First-principles data

La4SiN2 (Cmcm) by DFT (r2SCAN) -> unscreened Drude plasma energy 2.38 eV, smallest principal Drude plasma energy ħω_p 1.70 eV, lowest plasmon energy 11.76 eV, solar absorptance of an opaque sample 56 %, visible light transmittance of a 10 nm film 43 %, width of the hyperbolic frequency range 0.04 eV